First-principles data

Within LDA+SOC, GaSeH (#1) is found to have a calculated band gap E_g of 1.32 eV.
TiSiC2 (#115) (under 10 GPa) was studied in TPSSh, where its calculated band gap E_g equals 1.20 eV.
SrH2PbO2BrCl (#8) was studied in DFT-PBEsol, where its calculated band gap E_g equals 3.26 eV.
InAgCa2 (#123) was studied in HSEsol, where its calculated band gap E_g equals 0.00 eV.
Within DFT-PBEsol, AlGa4P5 (#44) is found to have a calculated band gap E_g of 1.46 eV.
Within DD-RSH-CAM, TlInRuH6 (P312) is found to have a calculated band gap E_g of 2.34 eV.
Within DFT-HSE06, AlIn3Sc3N7 (#160) is found to have a calculated band gap E_g of 2.24 eV.
cupric oxide (CuO) (#131) ((100) in-plane biaxial strain of +3%) was studied in DFT-r2SCAN, where its calculated band gap E_g equals 0.00 eV.
Sn3Si7 (I-4m2) (-1.5% biaxial strain in the (001) plane, other dimensions held) was studied in DFT (LDA), where its calculated band gap E_g equals 0.00 eV.
Within DFT (LDA), CdHf5 (#123) is found to have a calculated band gap E_g of 0.00 eV.
Within DFT-HSE06, Sc3SiO (P4/mbm) is found to have a calculated band gap E_g of 0.00 eV.
AlAgZr (#187) ([0001] axis strained uniaxially by +0.75%) was studied in DFT-HSE06, where its calculated band gap E_g equals 0.00 eV.
Within DFT-PBEsol, Cu2Hf (#191) ((0001) in-plane biaxial strain of +0.75%) is found to have a calculated band gap E_g of 0.00 eV.
CrV7 (#139) (+3% biaxial strain parallel to (001), zero out-of-plane strain) was studied in DFT (LDA), where its calculated band gap E_g equals 0.00 eV.
RuPt (P4/mmm) (+3.6% shear strain between [100] and [001]) was studied in DFT-PBEsol, where its calculated band gap E_g equals 0.00 eV.
Within DFT-r2SCAN, Zr8SnGe3 (I4mm) is found to have a calculated band gap E_g of 0.00 eV.
strontium hexafluorosilicate (SrSiF6) (#148) was studied in AM05, where its calculated band gap E_g equals 7.38 eV.
Within DFT-PBEsol, LiNbO3-type ZnSnO3 (R3c) (+3% biaxial strain in the (11-20) plane) is found to have a calculated band gap E_g of 0.92 eV. Measurements on unstrained ZnSnO3 (R3c) find a band gap of 3.4 eV.
Within HSE03, Cu2PdHf2 (#139) is found to have a calculated band gap E_g of 0.00 eV.
CdBaOPo (#186) ((10-10) in-plane biaxial strain of +1.5%) was studied in DFT-HSE06, where its calculated band gap E_g equals 1.36 eV.
Within r2SCAN+SOC, CoNb2 (#139) is found to have a calculated band gap E_g of 0.00 eV.
Within DFT-HSE06, HgMg3O4 (#156) is found to have a calculated band gap E_g of 1.34 eV.
ZnNa2KH5 (#71) was studied in B3PW91, where its calculated band gap E_g equals 2.32 eV.
Within GLLB-SC, CaSrS2 (#166) is found to have a calculated band gap E_g of 4.83 eV.